aqueous [Mn(C6H4O2)(OH)(H2O)3]⁻, octahedral, sextet, ligand bound by 2 phenolic O; ligand, in any protonation state: catecholate by B3LYP-D4/C-PCM with 12 explicit outer waters => mean bond length from Mn to the ligand's phenolic O 2.170 Å, mean bond length from Mn to hydroxide 2.108 Å, mean bond length from Mn to water 2.326 Å, number of hydrogen bonds donated to the outer waters 6, number of hydrogen bonds accepted from the outer waters 9